{"formula": "the reaction SiH3CH3* → SiH2CH3* + H* on Si-terminated Mo3Si(110) precovered with 8.9 Cl per nm²", "case": "1.35 nm² cell", "xc": "rev-vdW-DF2", "remark": "this method missed its lab check on clean surfaces' barriers; the layer rearranges into a higher form than its reference, and a lower one may exist; only an estimate, as no saddle converged", "reaction barrier measured from the adsorbed reactant [eV]": 0.96, "reverse E_a relative to isolated adsorbed products [eV]": 0.49, "transition-state energy relative to the gas-phase reactant [eV]": 0.75}
{"formula": "surface reaction Hf(NH2)I_ads → HfI_ads + NH2_ads at the Hf/N-terminated (100) surface of HfN", "xc": "optB88-vdW//rev-vdW-DF2", "remark": "the same calculation in rev-vdW-DF2 missed its lab check", "reaction barrier measured from the adsorbed reactant [eV]": 1.52}
{"formula": "reaction Rh(C2H4)2(acac)* → Rh(C2H4)(acac)* + C2H4* on Rh(211) precovered with 7.9 O per nm²", "case": "1.78 nm² cell, acac: acetylacetonate", "xc": "optB88-vdW//rev-vdW-DF2", "remark": "the same calculation in rev-vdW-DF2 missed its lab check on clean surfaces' barriers; the surface itself rearranges; DFT didn't follow the whole path", "reaction barrier measured from the adsorbed reactant [eV]": 1.24}
{"formula": "*CH2C(O)O → *CHC(O)O + *H over Ir(100)", "xc": "rev-vdW-DF2", "remark": "this method missed its lab check", "reaction barrier measured from the adsorbed reactant [eV]": 0.53}
{"formula": "Mo(NH3)Cl5* decomposition to Mo(NH2)Cl5* + H* over Mo/N-terminated β-Mo2N(001)", "xc": "optB88-vdW//rev-vdW-DF2", "remark": "the same calculation in rev-vdW-DF2 missed its lab check; the path may rise further; only an estimate, as no saddle converged", "reaction barrier measured from the adsorbed reactant [eV]": 0.73}
{"formula": "the reaction Ru(PhEt)(chd)* → Ru(cyclo[CH2CHCHCHCHCH])(PhEt)* + H* on Ru(10-15) precovered with 5.9 CO per nm²", "case": "1.69 nm² cell, PhEt: ethylbenzene, chd: 1,3-cyclohexadiene", "xc": "optB88-vdW//rev-vdW-DF2", "remark": "the same calculation in rev-vdW-DF2 missed its lab check on clean surfaces' barriers; a bond is so stretched that an adsorbate may be little more than its pieces; an adsorbate's ring lies on the surface, and has nearly left its metal", "reaction barrier measured from the adsorbed reactant [eV]": 0.53}
{"formula": "reaction C2H2* → 2 CH* on Ru/Si-terminated CsCl-type RuSi(110) precovered with 14.4 Si per nm²", "case": "0.97 nm² cell", "xc": "rev-vdW-DF2", "remark": "this method missed its lab check on clean surfaces' barriers; the surface itself rearranges; an adsorbed state may be short-lived; the barrier may be too high, as the path starts above the reactants' lowest state", "reaction barrier measured from the adsorbed reactant [eV]": 1.89, "reverse E_a relative to isolated adsorbed products [eV]": 2.94}
{"formula": "reaction Ti(NH3)CpCl* → Ti(NH2)CpCl* + H* on N/Ti-terminated TiN(100)", "xc": "optB88-vdW//rev-vdW-DF2", "remark": "the same calculation in rev-vdW-DF2 missed its lab check", "reaction barrier measured from the adsorbed reactant [eV]": 0.45}
{"formula": "*CH3N → *CH2N + *H over Pt(111)", "xc": "optB88-vdW//rev-vdW-DF2", "remark": "the same calculation in rev-vdW-DF2 missed its lab check", "reaction barrier measured from the adsorbed reactant [eV]": 1.28}
{"formula": "elementary step NH3* → NH2* + H* on CO-covered Mo(321) with 9.0 preadsorbed CO per nm²", "case": "1.11 nm² cell", "xc": "rev-vdW-DF2", "remark": "this method missed its lab check on clean surfaces' barriers; the layer has a lower arrangement that the search missed; the search may have missed a lower arrangement of the layer", "reaction barrier measured from the adsorbed reactant [eV]": 1.23, "coverage-induced shift of the transition-state energy from its clean-surface value, both relative to the gas phase [eV]": 0.30}
{"formula": "elementary step *SiBrI → *SiI + *Br on the Si/Ti-terminated (131) facet of TiSi2 (C54 structure, a < b < c)", "xc": "rev-vdW-DF2", "remark": "this method missed its lab check; a bond is so stretched that an adsorbate may be little more than its pieces; further bonds break past the saddle", "reaction barrier measured from the adsorbed reactant [eV]": 0.00}
{"formula": "MoI2* → MoI* + I* on the Mo/Si-terminated (110) surface of tetragonal MoSi2", "xc": "optB88-vdW//rev-vdW-DF2", "remark": "the same calculation in rev-vdW-DF2 missed its lab check; the saddle has no imaginary mode on a rigid slab", "reaction barrier measured from the adsorbed reactant [eV]": 0.76}
{"formula": "SiHCl3* → SiCl3* + H* on NiSi(111) (Ni/Si-terminated) with 0.6 nm⁻² of preadsorbed 1,4-diisopropyl-1,4-diazabutadiene", "case": "1.54 nm² cell, iPr-dad: 1,4-diisopropyl-1,4-diazabutadiene", "xc": "rev-vdW-DF2", "remark": "this method missed its lab check on clean surfaces' barriers", "reaction barrier measured from the adsorbed reactant [eV]": 0.27, "transition-state energy relative to the gas-phase reactant [eV]": -0.24}
{"formula": "the reaction TiF4* → TiF3* + F* on Al-terminated Al3Ti(110) precovered with 17.1 H per nm²", "case": "1.4 nm² cell", "xc": "RPBE//rev-vdW-DF2", "remark": "the layer rearranges into a higher form than its reference, and a lower one may exist; the search may have missed a lower arrangement of the layer", "reaction barrier measured from the adsorbed reactant [eV]": 1.03, "transition-state energy relative to the gas-phase reactant [eV]": 0.64}
{"formula": "reaction SiH2Cl2* → SiH2Cl* + Cl* on Si-terminated IrSi(011) (axes b < a < c) precovered with 4.4 PF3 per nm²", "case": "1.57 nm² cell", "xc": "r2SCAN+rVV10//rev-vdW-DF2", "remark": "the same calculation in rev-vdW-DF2 missed its lab check on clean surfaces' barriers", "reaction barrier measured from the adsorbed reactant [eV]": 0.68, "reverse E_a relative to isolated adsorbed products [eV]": 1.69, "transition-state energy relative to the gas-phase reactant [eV]": 0.31}
{"formula": "reaction HN(CH3)2* → N(CH3)2* + H* on Al-terminated γ-TiAl(110) precovered with 8.8 C per nm²", "case": "1.37 nm² cell", "xc": "rev-vdW-DF2", "remark": "this method missed its lab check on clean surfaces' barriers; the surface itself rearranges; the layer rearranges into a lower form than its reference; the layer has a lower arrangement that the search missed; counts from the reactant's rearranged layer; may include a further rebuilding of the surface; the layer is metastable", "reaction barrier measured from the adsorbed reactant [eV]": 0.43}
{"formula": "reaction SiH4* → SiH3* + H* on Ni-terminated δ-Ni2Si(100) (axes b < a < c) precovered with 2.9 PF3 per nm²", "case": "1.05 nm² cell", "xc": "rev-vdW-DF2", "remark": "this method missed its lab check on clean surfaces' barriers", "reaction barrier measured from the adsorbed reactant [eV]": 0.02, "transition-state energy relative to the gas-phase reactant [eV]": -1.63, "coverage-induced shift of the transition-state energy from its clean-surface value, both relative to the gas phase [eV]": -0.03}
{"formula": "surface reaction RuH2(PF3)4_ads → RuH2(PF3)3_ads + PF3_ads at the Al/Ru-terminated (110) surface of RuAl", "xc": "r2SCAN+rVV10//rev-vdW-DF2", "remark": "the same calculation in rev-vdW-DF2 missed its lab check; a pose with a barely broken bond is lower; only an estimate, as no saddle converged; the slab's lower magnetic state isn't used", "reaction barrier measured from the adsorbed reactant [eV]": 0.28}
{"formula": "the reaction AlH(hfac)* → Al(hfac)* + H* on Al/Cu-terminated η2-CuAl(001) (axes b < c < a)", "case": "hfac: hexafluoroacetylacetonate", "xc": "RPBE//rev-vdW-DF2", "reaction barrier measured from the adsorbed reactant [eV]": 1.15}
{"formula": "the reaction Cu(hfac)(vtms)* → Cu(CF3C(O)CC(CF3)O)(vtms)* + H* on Al-terminated θ-CuAl2(001) precovered with 1.6 hfac per nm²", "case": "1.83 nm² cell, hfac: hexafluoroacetylacetonate, vtms: vinyltrimethylsilane, SiC5H12", "xc": "r2SCAN+rVV10//rev-vdW-DF2", "remark": "the same calculation in rev-vdW-DF2 missed its lab check on clean surfaces' barriers; the surface itself rearranges; the layer rearranges into a higher form than its reference, and a lower one may exist", "reaction barrier measured from the adsorbed reactant [eV]": 2.38, "transition-state energy relative to the gas-phase reactant [eV]": -0.52}
{"formula": "the reaction Al(CH3)3* → Al(CH3)2* + CH3* on Al/Sc-terminated Al3Sc(111) precovered with 7.7 Br per nm²", "case": "1.16 nm² cell", "xc": "r2SCAN+rVV10//rev-vdW-DF2", "remark": "the same calculation in rev-vdW-DF2 missed its lab check on clean surfaces' barriers", "reaction barrier measured from the adsorbed reactant [eV]": 1.59, "transition-state energy relative to the gas-phase reactant [eV]": 1.09}
{"formula": "reaction HI* → H* + I* on Al/Ni-terminated NiAl(110) precovered with 7.5 I per nm²", "case": "0.94 nm² cell", "xc": "RPBE//rev-vdW-DF2", "remark": "the barrier may be too high, as the path starts above the reactants' lowest state; the layer rearranges into a higher form than its reference, and a lower one may exist", "reaction barrier measured from the adsorbed reactant [eV]": 1.06, "transition-state energy relative to the gas-phase reactant [eV]": 1.08}
{"formula": "reaction Co(iPr-amd)2* → Co(CH3CH(CH3)NC(CH2)NCH(CH3)CH3)(iPr-amd)* + H* on Si-terminated CoSi2(111) precovered with 0.7 iPr-amd per nm²", "case": "1.49 nm² cell, iPr-amd: N,N'-diisopropylacetamidinate", "xc": "r2SCAN+rVV10//rev-vdW-DF2", "remark": "the same calculation in rev-vdW-DF2 missed its lab check on clean surfaces' barriers; the barrier may be far too high, as the path may not begin at the reactant's lowest pose; may be bound too weakly, as this method favours another spin", "reaction barrier measured from the adsorbed reactant [eV]": 1.88, "transition-state energy relative to the gas-phase reactant [eV]": 0.29}
{"formula": "the reaction AlClF* → AlCl* + F* on Al-terminated Ni2Al3(10-11)", "xc": "rev-vdW-DF2", "remark": "this method missed its lab check", "reaction barrier measured from the adsorbed reactant [eV]": 0.34}
{"formula": "SiClN(CH3)2* dissociation into SiN(CH3)2* + Cl* on ScSi(010) (Sc/Si termination, c < a < b setting)", "xc": "rev-vdW-DF2", "remark": "this method missed its lab check; the saddle is mainly another motion than the bond's breaking", "reaction barrier measured from the adsorbed reactant [eV]": 0.02}
{"formula": "the reaction Ta(cyclo[CCHCHCHCH])(Cp)* → Ta(Cp)* + cyclo[CCHCHCHCH]* on N-terminated ε-TaN(10-11)", "xc": "RPBE//rev-vdW-DF2", "remark": "an adsorbate's ring lies on the surface, and has nearly left its metal; a much lower path may exist", "reaction barrier measured from the adsorbed reactant [eV]": 1.31}
{"formula": "surface reaction HI(a) → H(a) + I(a) over Si-terminated TaSi2(10-12) precovered by Si at 7.9 per nm²", "case": "1.53 nm² cell", "xc": "rev-vdW-DF2", "remark": "this method missed its lab check on clean surfaces' barriers", "reaction barrier measured from the adsorbed reactant [eV]": 0.07, "transition-state energy relative to the gas-phase reactant [eV]": -0.31, "coverage-induced shift of the transition-state energy from its clean-surface value, both relative to the gas phase [eV]": -0.02}
{"formula": "reaction Si2Cl6* → 2 SiCl3* on Co/Si-terminated CoSi(100) precovered with 1.9 (Cp) per nm²", "case": "1.56 nm² cell", "xc": "RPBE//rev-vdW-DF2", "remark": "the barrier may be far too high, as the path may not begin at the reactant's lowest pose; the reactant is unbound in this method, so this means little", "reaction barrier measured from the adsorbed reactant [eV]": 2.09}
{"formula": "I atom transfer from adsorbed MoI3 to the Si-terminated Mo5Si3(110) surface, leaving MoI2*", "xc": "optB88-vdW//rev-vdW-DF2", "remark": "the same calculation in rev-vdW-DF2 missed its lab check; close to its periodic image, so may depend on the cell's size; the barrier may be too low, as DFT didn't follow the whole path", "reaction barrier measured from the adsorbed reactant [eV]": 0.35}
{"formula": "the reaction CH3OH* → CH3* + OH* on Si/Ti-terminated Ti5Si3(0001)", "xc": "optB88-vdW//rev-vdW-DF2", "remark": "the same calculation in rev-vdW-DF2 missed its lab check; the program warned about an electronic state", "reaction barrier measured from the adsorbed reactant [eV]": 0.69, "transition-state energy relative to the gas-phase reactant [eV]": -0.41}
{"formula": "SiI2OCH3* → SiIOCH3* + I* on Si-terminated HfSi(210) (b < c < a)", "xc": "optB88-vdW//rev-vdW-DF2", "remark": "the same calculation in rev-vdW-DF2 missed its lab check", "reaction barrier measured from the adsorbed reactant [eV]": 0.09}
{"formula": "surface reaction AlI3_ad → AlI2_ad + I_ad on Al-terminated Al3Ta(110) in the presence of 17.9 coadsorbed Ta per nm²", "case": "1.4 nm² cell", "xc": "rev-vdW-DF2", "remark": "this method missed its lab check on clean surfaces' barriers; an adsorbed state may be short-lived; it may split as it lands; further bonds break past the saddle", "reaction barrier measured from the adsorbed reactant [eV]": 0.02}